Computed values

Calculations on the (111) surface of La2TiN3 (Cmcm) with r2SCAN (remark: perhaps lowered by a distortion) yield a γ_surf of 0.88 J m⁻².
With r2SCAN+U+rVV10, we obtain for VB2F8 (C2/m) (remark: the magnetic order is undecided) a maximum atomic magnetic moment μ_max of 2.30 μB, a volume magnetization μ0M of 0.28 T and an energy change from FM to the most stable non-FM ordering of 0.0 meV per magnetic atom.
With r2SCAN+U, we obtain for LaMo2O6 (P21) a maximum atomic magnetic moment μ_max of 1.05 μB, a volume magnetization μ0M of 0.00 T and an energy change from FM to the most stable non-FM ordering of -3 meV per magnetic atom.
With r2SCAN+rVV10, we obtain for ZnPtTeO6 (P-31c) an enthalpy of formation of -1.10 eV/atom.